First-principles data

When MgTi4O8 (I-4m2) is calculated with HSE06 (remark: doubtful: a missing or small moment may come from starting with too little spin, or none), the DOS within ~0.4 eV of EF is 0.263 states/eV per atom.

When HfNb2N3 (P-6m2) is calculated with optPBE-vdW, the DOS within ~0.4 eV of EF is 0.290 states/eV per atom.

We ran AM05 on substitutional W on the Cr site in CrTi2MoN4 (P3m1) (1 in every 4 substituted) and found that its DOS within ~0.4 eV of EF is 0.562 states/eV per atom.

We ran HSE12s on substitutional Bi on the Mo site in Cr3Si-type trimolybdenum silicide (1 in every 24 substituted) and found that its DOS within ~0.4 eV of EF is 0.427 states/eV per atom.

When a neutral vacant Sc site (site 2 of 2) in Sc4GeC2Bi (P-6m2) (32-atom host supercell) is calculated with r2SCAN, the DOS within ~0.4 eV of EF is 0.301 states/eV per atom.

We ran HSE06 on Au substituting for Ag (14-fold site) in Sc4ZrAg3 (P4/mmm) (1 in 12) and found that its DOS within ~0.4 eV of EF is 0.753 states/eV per atom.

We ran mBEEF on β′-Mg9Si5 (remark: doubtful: the average over energy may be far from the value at the Fermi level itself, and can even change the other way) and found that its DOS within ~0.4 eV of EF is 0.051 states/eV per atom.

When SrPuO4 (R-3m) is calculated with r2SCAN (remark: doubtful), the DOS within ~0.4 eV of EF is 0.273 states/eV per atom and the spin polarisation near the Fermi level is 99.98 %.

We ran HSE06 on neutral antisite Ga on the As sublattice in Pt5GaAs (P4/mmm) (28-atom host supercell) and found that its DOS within ~0.4 eV of EF is 0.263 states/eV per atom.

We ran HSE06 on substitutional Fe on the Ga site in Ni2GaO4 (I4_1/amd) (1 in every 4 substituted) and found that its DOS within ~0.4 eV of EF is 0.209 states/eV per atom, its spin polarisation near the Fermi level is 100 %, its net μ_spin per cell is 17 μB and its largest atomic spin magnetic moment is 3.985 μB.

When Ti4ZnAl11 (P4mm) is calculated with PBEsol, the DOS within ~0.4 eV of EF is 0.366 states/eV per atom.

We ran PBEsol on substitutional Co on the Cu site in Cu2FeGeSe4 (Fmm2) (1 in every 8 substituted) and found that its DOS within ~0.4 eV of EF is 0.471 states/eV per atom, its spin polarisation near the Fermi level is -9.17 %, its net μ_spin per cell is 1.806 μB and its largest atomic spin magnetic moment is 2.928 μB.

When LaIrAl3 (I4mm) is calculated with r2SCAN, the DOS within ~0.4 eV of EF is 0.568 states/eV per atom.

When substitutional Ru on the Fe site in Fe2PtNi5 (Cmmm) (with 25% ruthenium) is calculated with PBEsol, the DOS within ~0.4 eV of EF is 1.101 states/eV per atom, the spin polarisation near the Fermi level is -43.63 %, the net μ_spin per cell is 17.31 μB and the largest atomic spin magnetic moment is 2.968 μB.

We ran HSE06 on a neutral vacant Ni site (site 2 of 2) in CoPtNi6 (P-6m2) (24-atom host supercell) (remark: doubtful: the cells may be in different spin or electronic states, so their differences needn't come from the stated change) and found that its DOS within ~0.4 eV of EF is 0.278 states/eV per atom, its spin polarisation near the Fermi level is -24.17 %, its net μ_spin per cell is 21.87 μB and its largest atomic spin magnetic moment is 2.245 μB.

When substitutional Ge on the In site in NbMn4In (F-43m) (1 in every 4 substituted) is calculated with PBEsol, the DOS within ~0.4 eV of EF is 1.165 states/eV per atom, the spin polarisation near the Fermi level is 31.36 %, the net μ_spin per cell is 12.29 μB and the largest atomic spin magnetic moment is 0.847 μB.

When Nb14WFe (P4/mmm) is calculated with vdW-DF3-opt1, the DOS within ~0.4 eV of EF is 1.171 states/eV per atom.

When PdAl4Si (I4_1/amd) is calculated with r2SCAN+SOC, the DOS within ~0.4 eV of EF is 0.249 states/eV per atom.

We ran HSE06 on Cu7Al (Fm-3m) and found that its DOS within ~0.4 eV of EF is 0.214 states/eV per atom.

When a neutral vacant Ru site (next to 8 Ru and 4 W) in W2Ru5Ir (I4/mmm) (32-atom host supercell) is calculated with HSE06, the DOS within ~0.4 eV of EF is 0.627 states/eV per atom.

When C substituting for N (next to 3 Hf and 3 Zr) in HfZr2NbN4 (R-3m) (6.25% C) is calculated with PBEsol, the DOS within ~0.4 eV of EF is 0.318 states/eV per atom.

We ran r2SCAN on Hf2Nb3C5 (C2/m) and found that its DOS within ~0.4 eV of EF is 0.280 states/eV per atom.

We ran HSE06 on a neutral vacant N site (site 5 of 5) in Hf3Zr3CN5 (Pmm2) (24-atom host supercell) and found that its DOS within ~0.4 eV of EF is 0.241 states/eV per atom.

We ran vdW-DF-cx on substitutional Al on the Zn site in Sc3Co2Zn3 (P31m) (1 in every 9 substituted) and found that its DOS within ~0.4 eV of EF is 0.805 states/eV per atom.

When a neutral vacant Ti site in TiTaRu4Al2 (P4/mmm) (32-atom host supercell) is calculated with LDA, the DOS within ~0.4 eV of EF is 0.665 states/eV per atom.

When Na substituting for Sr (next to 4 P and 3 Pt) in Sr4Pt3P (Pmm2) (1 in 16) is calculated with PBEsol, the DOS within ~0.4 eV of EF is 0.339 states/eV per atom.

We ran LDA on NaFeH3 (P6_3/mmc) and found that its DOS within ~0.4 eV of EF is 0.417 states/eV per atom, its spin polarisation near the Fermi level is -56.73 % and its largest atomic spin magnetic moment is 1.725 μB.

When a neutral vacant Ta site in Ta2Mn (I4/mmm) (27-atom host supercell) is calculated with PBEsol, the DOS within ~0.4 eV of EF is 0.745 states/eV per atom.

We ran r2SCAN+SOC on a neutral vacant In site (next to 6 Ag and 2 In) in Sr3Ag8In3 (C2/m) (28-atom host supercell) and found that its DOS within ~0.4 eV of EF is 0.417 states/eV per atom.

We ran r2SCAN on In4HgSeTe2 (P2/m) and found that its DOS within ~0.4 eV of EF is 0.353 states/eV per atom.

When substitutional K on the Ba site in BaSr3Pd (Pm-3m) (1 in every 8 substituted) is calculated with optB88-vdW, the DOS within ~0.4 eV of EF is 0.823 states/eV per atom.

We ran HSE06 on substitutional Mn on the Nb site in diniobium carbide (Nb2C) (P-3m1) (1 in every 18 substituted) and found that its DOS within ~0.4 eV of EF is 0.290 states/eV per atom, its spin polarisation near the Fermi level is 0.69 % and its largest atomic spin magnetic moment is 3.546 μB.